Simulation summary

| crystal | system | functional | remark | frequency up to which the spectral thermal conductivity integrates to 50% of κ_lat [THz] | MFP below which phonons contribute 50% of the lattice thermal conductivity [nm] |
|---|---|---|---|---|---|
| 3C-silicon carbide | Pd on the C site (Pd(C)), charge +2, no free-carrier scattering, 1e20 defects/cm³, 300 K, relaxation-time approximation | HSE06 (partly with r2SCAN force constants) + T-matrix and Boltzmann transport | the same calculation in r2SCAN missed its lab check on dopants that give free carriers; the defect's scattering is probably a little low; may not be converged in the phonon mesh; from a small supercell, whose images affect the defect strongly | 4.9 | 290 |
| zinc blende GeSi | Ru on the Ge site (Ru(Ge)), ordered model, neutral, 1e20 defects/cm³, 300 K, relaxation-time approximation | HSE06 (partly with r2SCAN force constants) + T-matrix and Boltzmann transport | the same calculation in r2SCAN missed its lab check; from a small supercell, whose images affect the defect strongly; the real, disordered material conducts heat much less well | 1.7 | 960 |